Computed values

MnBe2(20-21) surface (No. 194) by r2SCAN -> surface energy γ 2.7 J m⁻²
Ti3GeN (No. 63) by r2SCAN -> ρ(300 K) for 8 nm × 8 nm wire (r2SCAN, SOC-corrected where applicable) 23.0 uOhm cm, electron mean free time in the Drude model at 300 K 14.99 fs, phonon contribution to the resistivity at 77 K from Ziman's formula with the r2SCAN functional and any spin-orbit coupling (SOC) correction 2.61 uOhm cm, intraband plasma energy at the r2SCAN level 3.26 eV, (1/ρ)(dρ/dT) of the phonon-limited resistivity at 300 K in r2SCAN with any SOC correction 0.415 % per K, resistivity anisotropy ρ_max/ρ_min (r2SCAN, with any spin-orbit correction) 4.32
Cu2NiSiO5 (No. 15) by r2SCAN+U -> formation energy from the elements -1.5 eV/atom
BaCd4Ge2 (No. 65) by r2SCAN -> crystallographic density Dx 7.23 g cm⁻³, ΔE vs. competing phases 22 meV/atom, cohesive energy Ec 2.30 eV/atom, DOS at the Fermi level 0.26 per eV per atom